We ran r2SCAN+rVV10 on C3 F4(011) (#60) and found that its γ_surf is 0.19 J/m^2.